Calculated properties

r²SCAN gives the (0001) surface of Ag2TaNbS4 in P-6m2 a surface energy σ of 0.57 J/m2.
r2SCAN+rVV10 predicts that a (112̄6)-oriented rhombohedral Na₆LiSc₁₄As₇S₁₄ surface in R3̄, no. 148 has a surface energy σ of 0.84 J/m2.
r²SCAN gives a (010)-oriented orthorhombic Cu₂GeSe₃ surface in Pnma, no. 62 a surface energy σ of 0.17 J/m2.
r2SCAN+rVV10 predicts that a (310)-oriented cubic Ca₃GeCl₃ surface in Pm3̄m, no. 221 has a surface energy σ of 0.54 J/m2.
r²SCAN gives a (102)-oriented tetragonal TiSnO₄ surface in I4̄m2, no. 119 a surface energy σ of 1.21 J/m2.
r²SCAN predicts that a (112̄4)-oriented hexagonal TaBeSi surface in P6₃/mmc, no. 194 has a surface energy σ of 1.52 J/m2.
r2SCAN+rVV10 gives a (134̄1)-oriented rhombohedral PtGe₂S₂ surface in R3̄, no. 148 a surface energy σ of 0.97 J/m2.
r²SCAN gives a (110)-oriented orthorhombic Gd₃GaO₆ surface in Cmc2₁, no. 36 a surface energy σ of 1.06 J/m2.